Calculated properties

| formula | system | theory | remark | result |
|---|---|---|---|---|
| the reaction Ni(NO)* → Ni* + NO* on Al/Ni-terminated NiAl(110) | - | optB88-vdW//rev-vdW-DF2 | this method puts whole depositions too far uphill | reaction energy (each species adsorbed separately) 0.17 eV |
| cyclo[CH2CH2CH2CHCH]* → cyclo[CH2CH2CHCHCH]* + H* on Ni(111) | - | RPBE//rev-vdW-DF2 | not checked against measurements | reaction energy (each species adsorbed separately) 0.01 eV |
| otherwise clean Si(001)-2×1 under +3.0% in-plane strain | reaction Cl* + H* → HCl(g) (recombinative desorption) at the two atoms of one dimer (Si-Cl and Si-H), 2.51 nm² cell | r2SCAN+rVV10 | not checked against measurements; a bare dimer is flat rather than buckled in some state; on this stretched face a flat dimer may be lower | reaction energy (to the separated products) 2.94 eV |
| dissociation of adsorbed cyclo[C(C(CH2)(CH3))CHCHC(CH3)CHCH] into cyclo[C(C(CH2)2)CHCHC(CH3)CHCH]* and H* on Ru(10-15) | - | rev-vdW-DF2 | not checked against measurements | reaction energy (each species adsorbed separately) -0.36 eV |
| the reaction cyclo[CH2CH2CH2CH2CH2CH2]* → cyclo[CH2CH2CH2CH2CH2CH]* + H* on Mo(321) | - | rev-vdW-DF2 | not checked against measurements | reaction energy (each species adsorbed separately) -0.77 eV |
| amorphous Ta2O5 with 4.7 OH per nm² | reaction O-H* + Hf(NMe2)4 → O-Hf(NMe2)3* + HNMe2 (Hf(NMe2)4 = tetrakis(dimethylamido)hafnium) at a full inhibitor layer of ethanol (bound by EtOH + OH* → C2H5O* + H2O; 4.7 per nm²), less one molecule per cell,, 1.27 nm² cell | HSE06-D3(BJ)//r2SCAN+rVV10 | not checked against measurements; one patch of a glass that a learned potential made; the slab has a lower form | reaction energy (from the separated reactants to the adsorbed products) -2.02 eV; reaction energy (from the separated reactants to the separated products) -1.88 eV |
| amorphous SiO2 with 4.1 OH per nm² | reaction [C2H3O2]* + Hf(MeCp)2Me2 → Me* + [C2H3O2]Hf(MeCp)2Me (Hf(MeCp)2Me2 = dimethylbis(methylcyclopentadienyl)hafnium) at a full inhibitor layer of acetic acid (bound by AcOH + OH* → C2H3O2* + H2O; 3.4 per nm²), 1.45 nm² cell | HSE06-D3(BJ)//r2SCAN+rVV10 | not checked against measurements; one patch of a glass that a learned potential made; the separated products may be too high; the slab has a lower form | reaction energy (from the separated reactants to the separated products) -0.31 eV |
| splitting of surface-bound SiH into adsorbed hydrogen and silicon atoms on Co(0001) | - | RPBE//rev-vdW-DF2 | not checked against measurements | reaction energy (each species adsorbed separately) 0.01 eV |